Computed values

When MoNb5 (P4/mmm) is calculated with PET-OMat-S (machine-learned potential), the lowest zone-centre optic mode frequency (negative when imaginary) is 43.94 1/cm.

When Cr3Ta4 (P6/mmm) (+3.6% uniaxial strain parallel to [0001]) is calculated with r2SCAN meta-GGA, the lowest zone-centre optic mode frequency (negative when imaginary) is 101.8 1/cm.

When BN (Fmm2) (shear strain of +3.6% between the [001] and [010] directions) is calculated with DFT-LDA, the strain energy is -0.135 meV atom⁻¹ and the shear stress σs is -0.136 GPa.

We ran DFT-LDA on CdCuLa2Si2 (P-6m2) and found that its average volume per atom is 22.0 Å³/atom.